Calculated properties

At the r2SCAN-D4/SMD//B3LYP-D4 level, the aqueous cleavage of the Si-O bond of SiF2-O in the ring SiF2O(SiH2O) (a cluster model of strained SiO2) by HF with H3O⁺ (extra explicit H2O: 3, etchant: 1 mol/L, preassociated, mechanism: associative) (remark: this method missed its lab check; rough, as its top isn't a saddle) shows an activation free energy at 25 °C (largest rise from the reactants or any earlier minimum) of 32.2 kJ mol⁻¹ and a decadic logarithm of the Eyring–Polanyi rate per bond in s⁻¹ at 25 °C with the pre-formed etchant complex at 1 mol dm⁻³ of 7.1.
At the ωB97M-V/C-PCM//B3LYP-D4 level, the attack by the O atom of aqueous NH2OH on Ga2O3 (modeled by the Ga(OH)2(H2O)-OGa(OH)2(H2O) cluster) with rupture of the Ga–O bond (plus 3 explicit H2O, etchant conc. 1 M, route beginning with attachment of the incoming group to the metal) (remark: this method missed its lab check; the metal has fewer neighbors than in many solids, so may react far more easily than its film; the metal may hold too few waters; ωB97M-V's barriers on metals are below measured ones; forms with a further bridge, which can be much lower, were left out) shows an activation free energy at 25 °C (largest rise from the reactants or any earlier minimum) of 32.2 kJ mol⁻¹ and a log10 of the reaction rate per bond in 1/s from the Eyring equation at 25 °C with 1 M etchant of 7.2.
At the DLPNO-CCSD(T)/CBS//B3LYP-D4 plus ωB97M-V/SMD solvation level, Ge-Ge bond cleavage by F⁻ in the germanium cluster model GeH2(GeH3)-GeH3 in water (no additional explicit H2O molecules, 1 mol/L etchant, direct route without an adduct) (remark: this method missed its lab check; rough, as its top isn't a saddle; with so few waters the barrier may be far off; ωB97M-V's barriers for Ge and SiGe are far above those from measured etch rates) shows an activation free energy at 25 °C (largest rise from the reactants or any earlier minimum) of 63.7 kJ mol⁻¹ and a log10 of the reaction rate per bond in 1/s from the Eyring equation at 25 °C with 1 M etchant of 1.6.
According to PBE0-D3(BJ)/SMD//B3LYP-D4, HF attack on a Sc(OH)2(H2O)-OSc(OH)2(H2O) cluster representing Sc2O3 with Sc–O bond rupture in aqueous medium (plus 3 explicit H2O, etchant conc. 1 M, route beginning with attachment of the incoming group to the metal) (remark: this method missed its lab check; the metal has fewer neighbors than in many solids, so may react far more easily than its film; the metal may hold too few waters; ωB97M-V's barriers on metals are below measured ones; forms with a further bridge, which can be much lower, were left out) has an activation free energy at 25 °C (largest rise from the reactants or any earlier minimum) of 33.0 kJ mol⁻¹ and a log10 of the reaction rate per bond in 1/s from the Eyring equation at 25 °C with 1 M etchant of 7.0.
At the PBE0-D3(BJ)/SMD//B3LYP-D4 level, the aqueous oxidation of the Si-H bond of Si(SiH3)3-H (a cluster model of silicon) by peracetic acid (3 further explicit waters, etchant at 1 mol/L, one-step oxidation) (remark: this method missed its lab check; another saddle is lower in this method) shows an activation free energy at 25 °C (largest rise from the reactants or any earlier minimum) of 125.2 kJ mol⁻¹ and a log10 of the reaction rate per bond in 1/s from the Eyring equation at 25 °C with 1 M etchant of -9.1.
According to ωB97M-V/SMD//B3LYP-D4, F⁻-assisted aqueous H2O2 oxidation of Si-H in the SiH2(SiH3)-H model cluster of silicon (3 more explicit waters, c(etchant) = 1 mol/L, etchant preassembled, oxidation in multiple steps) (remark: this method missed its lab check) has an activation free energy at 25 °C (largest rise from the reactants or any earlier minimum) of 126.5 kJ mol⁻¹ and a decadic logarithm of the Eyring–Polanyi rate per bond in s⁻¹ at 25 °C with the pre-formed etchant complex at 1 mol dm⁻³ of -9.4.
According to ωB97M-V/C-PCM//B3LYP-D4, the Ge–H oxidation reaction between the germanium model cluster Ge(GeH3)3-H and H2SO5 in water (+3 explicit H2O, [preassociated etchant] = 1 M, one-step oxidation) (remark: this method missed its lab check; B3LYP-D4 and ωB97M-V disagree, so the saddle may be misplaced; probably too high, as this functional overestimates saddles with a long O-O bond; ωB97M-V's barriers for Ge and SiGe are far above those from measured etch rates) has an activation free energy at 25 °C (largest rise from the reactants or any earlier minimum) of 148.4 kJ mol⁻¹ and a decadic logarithm of the Eyring–Polanyi rate per bond in s⁻¹ at 25 °C with the pre-formed etchant complex at 1 mol dm⁻³ of -13.2.
At the ωB97M-V/SMD//B3LYP-D4 level, the aqueous cleavage of the Si-O bond of Si(OH)F2-OSiH3 (a cluster model of SiO2) by HF (4 further explicit waters, etchant at 1 mol/L, associative path) (remark: this method missed its lab check) shows an activation free energy at 25 °C (largest rise from the reactants or any earlier minimum) of 37.6 kJ mol⁻¹, a log10 of the reaction rate per bond in 1/s from the Eyring equation at 25 °C with 1 M etchant of 6.2 and a log10 k_Eyring (second order, per bond, k in L mol⁻¹ s⁻¹, dilute limit, 25 °C) of 6.2.
According to r2SCAN-D4/SMD//B3LYP-D4, wet-chemical Ge-H bond oxidation by aqueous H2O2 in a Ge(SiH3)(OH)2-H cluster representing SiGe (etchant conc. 1 M, 3 added explicit waters, alternate to the lowest path located, single-step oxidation mechanism) (remark: this method missed its lab check; ωB97M-V's barriers for Ge and SiGe are far above those from measured etch rates) has an activation free energy at 25 °C (largest rise from the reactants or any earlier minimum) of 79.3 kJ mol⁻¹.
According to LC-ωPBE-D3(BJ)/SMD//B3LYP-D4, the aqueous oxidation of the Si-Si bond of SiH2(NH2)-SiH3 (a cluster model of silicon-rich nitride) by H2O2 (3 further explicit waters, etchant at 1 mol/L, multistep oxidation) (remark: this method missed its lab check; probably overstates the barrier, as another protonated group would leave first) has an activation free energy at 25 °C (largest rise from the reactants or any earlier minimum) of 87.1 kJ mol⁻¹ and a log10 of the reaction rate per bond in 1/s from the Eyring equation at 25 °C with 1 M etchant of -2.5.
At the LC-ωPBE-D3(BJ)/SMD//B3LYP-D4 level, the aqueous oxidation of the Si-Si bond of SiH(OSiH3)(SiH3)-SiH3 (a cluster model of silicon's native oxide) by H2SO5 (3 more explicit waters, c(etchant) = 1 mol/L, etchant preassembled, oxidation in multiple steps) (remark: this method missed its lab check) shows an activation free energy at 25 °C (largest rise from the reactants or any earlier minimum) of 121.6 kJ mol⁻¹ and a decadic logarithm of the Eyring–Polanyi rate per bond in s⁻¹ at 25 °C with the pre-formed etchant complex at 1 mol dm⁻³ of -8.5.
At the ωB97M-V/SMD//B3LYP-D4 level, F⁻ attack on the Si–Ge bond of Si(OSiH3)2(GeH3)–GeH3, a cluster model of native-oxide-covered SiGe, in aqueous solution (with 3 extra explicit water molecules and 1 M etchant, via an associative route) (remark: this method missed its lab check; ωB97M-V's barriers for Ge and SiGe are far above those from measured etch rates) shows an activation free energy at 25 °C (largest rise from the reactants or any earlier minimum) of 37.5 kJ mol⁻¹, a log10 of the reaction rate per bond in 1/s from the Eyring equation at 25 °C with 1 M etchant of 6.2 and a log10 k_Eyring (second order, per bond, k in L mol⁻¹ s⁻¹, dilute limit, 25 °C) of 6.2.
According to r2SCAN-D4/SMD//B3LYP-D4, the aqueous cleavage of the Si-O bond of Si-OH at a bridgehead of the cage Si(OSiH2O)3SiH (a cluster model of SiO2) by water (3 further explicit waters, in pure water, associative path) (remark: this method missed its lab check) has an activation free energy at 25 °C (largest rise from the reactants or any earlier minimum) of 74.3 kJ mol⁻¹ and a log10 of the Eyring rate constant per bond (s⁻¹) in pure water at 25 °C of -0.2.
At the LC-ωPBE-D3(BJ)/SMD//B3LYP-D4 level, the attack by the O atom of aqueous NH2OH on WO3 (modeled by the WO2(OH)-OWO2OH cluster) with rupture of the W–O bond (3 additional explicit water molecules, 1 M etchant, alternative to the lowest pathway found, incoming group binds to the metal first) (remark: this method missed its lab check; the metal has fewer neighbors than in many solids, so may react far more easily than its film; the metal may hold too few waters; ωB97M-V's barriers on metals are below measured ones; forms with a further bridge, which can be much lower, were left out) shows an activation free energy at 25 °C (largest rise from the reactants or any earlier minimum) of 45.6 kJ mol⁻¹.
At the PBE0-D3(BJ)/SMD//B3LYP-D4 level, the SiH2(OH)-GeH3 + H2SO5 reaction in water (Si–Ge bond oxidation, cluster model of SiGe) (3 more explicit waters, c(etchant) = 1 mol/L, etchant preassembled, oxidation in multiple steps) (remark: this method missed its lab check; a lower path may exist; ωB97M-V's barriers for Ge and SiGe are far above those from measured etch rates) shows an activation free energy at 25 °C (largest rise from the reactants or any earlier minimum) of 76.9 kJ mol⁻¹ and a decadic logarithm of the Eyring–Polanyi rate per bond in s⁻¹ at 25 °C with the pre-formed etchant complex at 1 mol dm⁻³ of -0.7.
According to ωB97M-V/C-PCM//B3LYP-D4, the aqueous-phase reaction of H2O with Si(OH)3-SiH(SiH3)2 (Si cluster model) that breaks the Si-Si bond (+3 explicit H2O, pure H2O, associative) (remark: this method missed its lab check) has an activation free energy at 25 °C (largest rise from the reactants or any earlier minimum) of 92.4 kJ mol⁻¹ and a log10 of the Eyring rate constant per bond (s⁻¹) in pure water at 25 °C of -3.4.
According to r2SCAN-D4/SMD//B3LYP-D4, the aqueous oxidation of the Si-Si bond of Si(OH)-Si at a corner of a ten-atom cage cut from silicon and capped with H, as on a (111) face (a cluster model of silicon) by H2O2 with F⁻ (3 more explicit waters, c(etchant) = 1 mol/L, etchant preassembled, oxidation in multiple steps) (remark: this method missed its lab check) has an activation free energy at 25 °C (largest rise from the reactants or any earlier minimum) of 51.1 kJ mol⁻¹ and a decadic logarithm of the Eyring–Polanyi rate per bond in s⁻¹ at 25 °C with the pre-formed etchant complex at 1 mol dm⁻³ of 3.8.
At the ωB97M-V/SMD//B3LYP-D4 level, wet-chemical Ge-H bond oxidation by aqueous H2SO5 in a GeH2(SiH3)-H cluster representing SiGe (+3 explicit H2O, [preassociated etchant] = 1 M, one-step oxidation) (remark: this method missed its lab check; B3LYP-D4 and ωB97M-V disagree, so the saddle may be misplaced; probably too high, as this functional overestimates saddles with a long O-O bond; ωB97M-V's barriers for Ge and SiGe are far above those from measured etch rates) shows an activation free energy at 25 °C (largest rise from the reactants or any earlier minimum) of 133.3 kJ mol⁻¹ and a decadic logarithm of the Eyring–Polanyi rate per bond in s⁻¹ at 25 °C with the pre-formed etchant complex at 1 mol dm⁻³ of -10.6.
According to PBE0-D3(BJ)/SMD//B3LYP-D4, Si–Si bond rupture in aqueous medium with HF2⁻ as the etching species (silicon represented by the cluster SiH(SiH3)2–SiH3) (2 added explicit waters, c(etchant) = 1 mol/L, associative path instead of the lowest path located) (remark: this method missed its lab check) has an activation free energy at 25 °C (largest rise from the reactants or any earlier minimum) of 117.9 kJ mol⁻¹.
According to ωB97M-V/C-PCM//B3LYP-D4, the aqueous cleavage of the Ti-O bond of Ti(OH)3-OTi(OH)3 (a cluster model of TiO2) by F⁻ (4 further explicit waters, etchant at 1 mol/L, a path on which the metal first binds the new group) (remark: this method missed its lab check; the metal has fewer neighbors than in many solids, so may react far more easily than its film; the metal may hold too few waters; ωB97M-V's barriers on metals are below measured ones; forms with a further bridge, which can be much lower, were left out) has an activation free energy at 25 °C (largest rise from the reactants or any earlier minimum) of 41.1 kJ mol⁻¹ and a log10 of the reaction rate per bond in 1/s from the Eyring equation at 25 °C with 1 M etchant of 5.6.
According to ωB97M-V/SMD//B3LYP-D4, the aqueous Si(GeH3)(OH)2-GeH3 + HF2⁻ reaction (Si–Ge cleavage, SiGe cluster model) (with 4 extra explicit water molecules and 1 M etchant, via an associative route) (remark: this method missed its lab check; ωB97M-V's barriers for Ge and SiGe are far above those from measured etch rates) has an activation free energy at 25 °C (largest rise from the reactants or any earlier minimum) of 43.2 kJ mol⁻¹, a log10 of the reaction rate per bond in 1/s from the Eyring equation at 25 °C with 1 M etchant of 5.2 and a log10 k_Eyring (second order, per bond, k in L mol⁻¹ s⁻¹, dilute limit, 25 °C) of 5.2.
At the LC-ωPBE-D3(BJ)/SMD//B3LYP-D4 level, HF attack on an Al(NH2)2(NH3)-NHAl(NH2)2(NH3) cluster representing AlN with Al–N bond rupture in aqueous medium (plus 3 explicit H2O, etchant conc. 1 M, route beginning with attachment of the incoming group to the metal) (remark: this method missed its lab check; the metal has fewer neighbors than in many solids, so may react far more easily than its film; the metal may hold too few waters; ωB97M-V's barriers on metals are below measured ones; forms with a further bridge, which can be much lower, were left out) shows an activation free energy at 25 °C (largest rise from the reactants or any earlier minimum) of 49.8 kJ mol⁻¹ and a log10 of the reaction rate per bond in 1/s from the Eyring equation at 25 °C with 1 M etchant of 4.1.